Computed values

We ran PBE on tetragonal Sr2PbTi3O9 [P4/mmm, tetragonal] ((001) in-plane biaxial strain of -0.5%) (remark: doubtful) and found that its hole mass (harmonic mean over directions) is 1.467 m_e.

We ran PBE on rutile tin(IV) oxide [P42/mnm, tetragonal] ((001) plane strained biaxially by +1.5%, remaining dimensions unchanged) and found that its hole mass (harmonic mean over directions) is 1.503 m_e and its mean in-plane stress, positive in tension is 4.745 GPa.